{"formula": "RhSn", "sg": "P63/mmc", "xc": "GGA-PBE", "lowest Γ-point phonon frequency excluding acoustic modes (imaginary reported as negative) [cm^-1]": 135.7}
{"formula": "AlNbO4", "sg": "I41/a", "xc": "SevenNet-l3i5 (machine-learned potential)", "elastic stiffness constant C44 [GPa]": 15.88, "ν_VRH": 0.412, "longitudinal sound velocity vl (polycrystalline) [km s⁻¹]": 7.183, "transverse acoustic velocity vT in polycrystalline form [km s⁻¹]": 2.782, "elastic Debye temperature θD [K]": 435.6}
{"formula": "Sn2GeSiO8", "sg": "Pmmm", "xc": "MACE-MPA-0 (machine-learned potential)", "heat of formation [eV per atom]": -1.9}
{"formula": "D019 Al3Y", "case": "-2.4% biaxial strain parallel to (0001)", "xc": "PET-OMAD-S (machine-learned potential)", "average volume per atom [Å³/atom]": 19}
{"formula": "Li3Zn", "sg": "Fm-3m", "xc": "SCAN", "average volume per atom [Å³/atom]": 16}
{"formula": "MoS7TeW3", "case": "2D slab, -2.4% in-plane biaxial strain", "xc": "GGA-PBE", "remark": "doubtful", "E_vac − E_VBM [eV]": 5.1}
{"formula": "hcp Li", "xc": "GGA-PBE", "lowest Γ-point phonon frequency excluding acoustic modes (imaginary reported as negative) [cm^-1]": 110.1}
{"formula": "Mo3S4Se2", "sg": "P3m1", "case": "on the lattice of Hf3S4Se2", "xc": "rev-vdW-DF2", "theoretical E_gap [eV]": 0.0}